{"formula": "ordered Hg0.125Zn0.875Te", "sg": "Pm, #6", "case": "(010)-plane biaxial strain: +1.5%", "xc": "DFT (r2SCAN)", "longest Zn bond length in the first coordination shell [Å]": 2.699, "perpendicular strain ε_⊥ along the (010) normal [%]": -1.058}
{"formula": "ZnMnTe2", "sg": "Pmmm", "case": "+2.25% biaxial strain in the (010) plane", "xc": "DFT (PBEsol)", "longest Zn bond length in the first coordination shell [Å]": 2.900, "perpendicular strain ε_⊥ along the (010) normal [%]": -1.778}
{"formula": "Li2Zn2GaSb", "sg": "Pm", "case": "-3.6% biaxial strain in the (001) plane", "xc": "DFT (PBE)", "longest Zn bond length in the first coordination shell [Å]": 2.917, "perpendicular strain ε_⊥ along the (001) normal [%]": 1.146}
{"formula": "ordered Mg0.25Zn0.75O", "sg": "Cm, #8", "case": "(100)-plane biaxial strain: -2.4%", "xc": "DFT (PBEsol)", "longest Zn bond length in the first coordination shell [Å]": 1.970, "perpendicular strain ε_⊥ along the (100) normal [%]": 2.403}
{"formula": "Nb4Zn3Al6Si3", "sg": "Pmm2", "case": "+1% biaxial strain in the (010) plane", "xc": "DFT (PBEsol)", "longest Zn bond length in the first coordination shell [Å]": 2.919, "perpendicular strain ε_⊥ along the (010) normal [%]": -0.740}
{"formula": "ZnMg2O3", "sg": "Immm, #71", "case": "(010)-plane biaxial strain: -2.4%", "xc": "DFT (PBEsol)", "longest Zn bond length in the first coordination shell [Å]": 2.158, "perpendicular strain ε_⊥ along the (010) normal [%]": 2.061}
{"formula": "ZnK4P2", "sg": "C222_1, #20", "case": "(001)-plane biaxial strain: +4.5%", "xc": "DFT (r2SCAN)", "longest Zn bond length in the first coordination shell [Å]": 2.196, "perpendicular strain ε_⊥ along the (001) normal [%]": -2.513}
{"formula": "Hg4Zn2Se3Te3", "sg": "Pm", "case": "+2% biaxial strain in the (100) plane", "xc": "DFT (PBEsol)", "longest Zn bond length in the first coordination shell [Å]": 2.687, "perpendicular strain ε_⊥ along the (100) normal [%]": -2.055}
{"formula": "Zn2Mg2TeSe3", "sg": "Fmm2, #42", "case": "(001)-plane biaxial strain: -0.75%", "xc": "DFT (PBE)", "longest Zn bond length in the first coordination shell [Å]": 2.650, "perpendicular strain ε_⊥ along the (001) normal [%]": 0.897}
{"formula": "MgCdZn2O4", "sg": "Pm", "case": "-1.6% biaxial strain in the (001) plane", "xc": "DFT (PBE)", "longest Zn bond length in the first coordination shell [Å]": 2.038, "perpendicular strain ε_⊥ along the (001) normal [%]": 1.754}
{"formula": "ZnAu7", "sg": "P2/m, #10", "case": "under uniaxial strain of -0.75% in the [010] direction", "xc": "DFT (PBEsol)", "longest Zn bond length in the first coordination shell [Å]": 2.898, "average lateral strain [%]": 0.318}
{"formula": "Ni5AuZn6", "sg": "Pmmm", "xc": "DFT (PBEsol)", "longest Zn bond length in the first coordination shell [Å]": 2.881}
{"formula": "W2ZnCdO8", "sg": "P2, #3", "case": "under uniaxial strain of -1.5% in the [010] direction", "xc": "DFT-LDA", "longest Zn bond length in the first coordination shell [Å]": 2.200, "average lateral strain [%]": 0.496}
{"formula": "SnZnO3", "sg": "C2/m, #12", "case": "(100)-plane biaxial strain: +1.6%", "xc": "DFT (PBE)", "longest Zn bond length in the first coordination shell [Å]": 2.066, "perpendicular strain ε_⊥ along the (100) normal [%]": -1.795}
{"formula": "ordered Mg0.2Zn0.8O", "sg": "Cm, #8", "case": "(100)-plane biaxial strain: -1.2%", "xc": "DFT (PBE)", "longest Zn bond length in the first coordination shell [Å]": 2.005, "perpendicular strain ε_⊥ along the (100) normal [%]": 1.264}
{"formula": "Zn3BeTe4", "sg": "Cm, #8", "case": "under uniaxial strain of +1% in the [001] direction", "xc": "DFT (PBE)", "longest Zn bond length in the first coordination shell [Å]": 2.690, "average lateral strain [%]": -0.251}
{"formula": "beta-NaFeO2-type ZnGeN2", "case": "(001)-plane biaxial strain: +3%", "xc": "DFT (PBEsol)", "longest Zn bond length in the first coordination shell [Å]": 2.091, "perpendicular strain ε_⊥ along the (001) normal [%]": -1.523}
{"formula": "Mg2ZnHgSTe3", "sg": "Pmm2", "case": "-0.5% biaxial strain in the (001) plane", "xc": "DFT (r2SCAN)", "longest Zn bond length in the first coordination shell [Å]": 2.632, "perpendicular strain ε_⊥ along the (001) normal [%]": 0.652}
{"formula": "ordered Mg0.5Zn0.5O", "sg": "Pmmn, #59", "case": "(010)-plane biaxial strain: -1%", "xc": "DFT (PBEsol)", "longest Zn bond length in the first coordination shell [Å]": 2.140, "perpendicular strain ε_⊥ along the (010) normal [%]": 0.937}
{"formula": "ZnNaHCl2", "sg": "Pmmm, #47", "xc": "DFT (PBE)", "longest Zn bond length in the first coordination shell [Å]": 1.726}
{"formula": "Ga4ZnCdO8", "sg": "C2/m, #12", "case": "(001)-plane biaxial strain: -1%", "xc": "DFT (PBE)", "longest Zn bond length in the first coordination shell [Å]": 2.185, "perpendicular strain ε_⊥ along the (001) normal [%]": 0.795}
{"formula": "ordered Mg0.75Zn0.25O", "sg": "Pmmm, #47", "case": "under uniaxial strain of -2% in the [100] direction", "xc": "DFT (PBEsol)", "longest Zn bond length in the first coordination shell [Å]": 2.126, "average lateral strain [%]": 0.445}
{"formula": "Zn5CdO6", "sg": "Pmm2, #25", "case": "(001)-plane biaxial strain: +2.4%", "xc": "DFT (PBE)", "longest Zn bond length in the first coordination shell [Å]": 2.027, "perpendicular strain ε_⊥ along the (001) normal [%]": -3.841}
{"formula": "SrPtZn", "sg": "Ima2", "case": "-0.8% biaxial strain in the (001) plane", "xc": "DFT (PBE)", "longest Zn bond length in the first coordination shell [Å]": 2.755, "perpendicular strain ε_⊥ along the (001) normal [%]": 0.713}
{"formula": "Zn2MgBe2O5", "sg": "Cm, #8", "case": "(001)-plane biaxial strain: +3%", "xc": "DFT (PBEsol)", "longest Zn bond length in the first coordination shell [Å]": 2.002, "perpendicular strain ε_⊥ along the (001) normal [%]": -4.383}
{"formula": "ZnCd4MgTe6", "sg": "Cm, #8", "case": "(001)-plane biaxial strain: +1%", "xc": "DFT (r2SCAN)", "longest Zn bond length in the first coordination shell [Å]": 2.720}
{"formula": "ZnSnCd2O4", "sg": "Pm, #6", "case": "(001)-plane biaxial strain: -2.4%", "xc": "r2SCAN+D3(BJ)", "longest Zn bond length in the first coordination shell [Å]": 2.002, "perpendicular strain ε_⊥ along the (001) normal [%]": 3.441}
{"formula": "Zn13Fe", "sg": "C2/m, #12", "case": "(001)-plane biaxial strain: -0.8%", "xc": "DFT (PBEsol)", "longest Zn bond length in the first coordination shell [Å]": 3.118, "perpendicular strain ε_⊥ along the (001) normal [%]": 0.656}
{"formula": "ZnTi3", "sg": "Pmm2, #25", "xc": "DFT (PBEsol)", "longest Zn bond length in the first coordination shell [Å]": 2.869}
{"formula": "MgCd2ZnTe4", "sg": "Pm", "case": "at 6 GPa", "xc": "DFT (r2SCAN)", "longest Zn bond length in the first coordination shell [Å]": 2.602, "ΔV/V_0 [%]": -10.66}
{"formula": "CdSb-type ZnSb", "case": "under uniaxial strain of +1% in the [100] direction", "xc": "DFT (r2SCAN)", "longest Zn bond length in the first coordination shell [Å]": 2.883, "average lateral strain [%]": -0.249}
{"formula": "CdZnGe4O10", "sg": "Amm2", "case": "-2.4% biaxial strain in the (001) plane", "xc": "DFT (PBEsol)", "longest Zn bond length in the first coordination shell [Å]": 2.280, "perpendicular strain ε_⊥ along the (001) normal [%]": 3.213}